Calculated properties

When PtSiZr (space group Pnma) (compare: mixture) is calculated with RPBE against the same mixture, the RPBE energy relative to the mixture of competing phases is -112 meV/atom.
When BaBeSi (space group P6₃/mmc) (compare: mixture) is calculated with RPBE against the same mixture, the RPBE energy relative to the mixture of competing phases is 127 meV/atom.
We ran RPBE against the same mixture on CdPbSe₄Tl₂ (space group C2) (compare: mixture) and found that its RPBE energy relative to the mixture of competing phases is 78 meV/atom.
We ran RPBE against the same mixture on Sr2ThO4 (space group Pbam) (compare: mixture) and found that its RPBE energy relative to the mixture of competing phases is -8 meV/atom.